With DFT (r2SCAN), we obtain for BCrNO (Pmc2<sub>1</sub>) (temp. 300 K) a lattice thermal conductivity (a) of 40 W/(m K), a lattice thermal conductivity (b) of 17 W/(m K) and a lattice thermal conductivity (c) of 16 W/(m K).